Simulation summary

| Compound | Symmetry | System | Method | Result |
|---|---|---|---|---|
| triclinic Ni11O32V8 | P-1, triclinic | - | r2SCAN+U | bulk modulus 128 GPa |
| trigonal CaSb2Zr (11-20) surface | P-3m1, trigonal | - | DFT (r2SCAN) | surface energy 0.88 J/m² |
| monoclinic BrC9ClMg10N18 | P2/m, monoclinic | - | r2SCAN+rVV10 | magnetic moment 0.00 μB per atom |
| monoclinic Hf18O48PdSn5 | C2, monoclinic | - | hybrid DFT (HSE06) | calculated band gap with spin-orbit coupling 3.54 eV |
| VMo | Pm-3m | - | DFT (r2SCAN) | formation energy -0.13 eV per atom |
| tetragonal Be4CdTe5 | I-4m2, tetragonal | - | G0W0 with spin-orbit coupling | calculated band gap 2.66 eV |
| Rh3ZnGeTe | P4/nmm | - | DFT (r2SCAN) | formation energy -0.43 eV per atom |
| PbFCl-type yttrium oxychloride | - | - | r2SCAN+rVV10 | shear modulus 42 GPa; Young's modulus 108 GPa |
| BaZrTeO6 | P312 | - | hybrid DFT (HSE06) | calculated band gap 4.41 eV |
| D019 Ir3W (0001) surface | - | slab: large | BEEF-vdW, on RPBE's structures | adsorption energy of O by BEEF-vdW -0.89 eV; adsorption energy of CO by BEEF-vdW -1.66 eV; adsorption energy of O less that of CO by BEEF-vdW 0.77 eV |
| orthorhombic Ca5MgO8Sn | Immm, orthorhombic | - | hybrid DFT (HSE06) | calculated least direct gap 4.96 eV; density 3.79 g/cm³; energy above competing phases 57 meV/atom |
| orthorhombic tin disulfide (0 0 1) surface | Pnma, orthorhombic | - | r2SCAN+rVV10 | surface energy 0.24 J/m² |